Task: estimate the MACE-MPA-0 (machine-learned potential) result for Mo incorporated on the Nb sublattice (Mo<sub>Nb</sub>) in SbNbTe<sub>4</sub> in #10 (on 1 of 4 sublattice sites) (remark: doubtful: it relaxed to a cell whose proportions differ from the given one's by over 8%).
Answer: substitution energy 0.94 eV

Experiment gives Al2O3 (phase not stated) a mean surface energy of 0.905 J/m² (face).
Q: What does DFT (PBEsol) give for aluminium oxide (11-20) in #160 (slab thickness = 10.6 Å) (remark: doubtful: it includes the strain energy of another functional's geometry)?
A: The surface energy is 1.64 J/m2.

Q: What does DFT (PBEsol) give for W<sub>3</sub>GeSi<sub>5</sub> (010) in #42 (slab thickness = 13.7 Å)?
A: The work function is 4.44 eV.

Q: What does DFT (PBEsol) give for the (11-20) surface of WMo6 in R-3 (17.6 Å film)?
A: The density of states within about 0.2 eV of the Fermi level is 0.680 states/eV per atom.

Task: estimate the DFT-LDA result for a neutral Zr monovacancy (V<sub>Zr</sub>) in zirconium platinum silicide (ZrPt<sub>3</sub>Si<sub>4</sub>) in #6 (relative to the pure elements, supercell of 32 atoms) (remark: doubtful: it includes the strain energy of another functional's geometry).
Answer: formation energy 2.46 eV

Task: estimate the DFT (PBE) result for Bi incorporated on the Se sublattice (Bi<sub>Se</sub>) in Cd<sub>2</sub>Mg<sub>2</sub>SeTe<sub>3</sub> in #38 (on 1 of 4 sublattice sites).
Answer: lattice constant a 4.612 Å, lattice constant b 9.065 Å, lattice constant c 13.03 Å, mean distance from the doped site to its 4 nearest neighbours 2.914 Å and change in volume per atom 1.740 %

Q: What does PBE+D3(BJ) give for As substituting for Te in Ga2TeSe in P-6m2 (1 in 8)?
A: The lattice constant a is 3.929 Å, the lattice constant c is 16.12 Å, the mean distance from the doped site to its 3 nearest neighbours is 2.440 Å and the change in volume per atom is -2.207 %.

Task: estimate the r²SCAN+SOC result for a (0001)-oriented film of tantalum disilicide (thickness ≈ 11 Å, Mo substituted for the outermost Ta).
Answer: calculated band gap 0.00 eV

Q: What does DFT (PBEsol) give for GeTi<sub>3</sub>O<sub>8</sub> in #160?
A: The calculated band gap is 3.51 eV.

Q: What does DFT (PBE) give for tantalum tungsten molybdenum nitride (TaWMoN<sub>3</sub>) in #146?
A: The density of states within about 0.4 eV of the Fermi level is 0.498 states/eV per atom.

Q: What does DFT (PBEsol) give for barium copper oxide (BaCuO<sub>3</sub>) in #194?
A: The magnetic moment is 0.20 μB/atom.

Task: estimate the DFT (PBE) result for Ir<sub>2</sub>Ca<sub>2</sub>S<sub>5</sub>O in #38.
Answer: calculated band gap 0.28 eV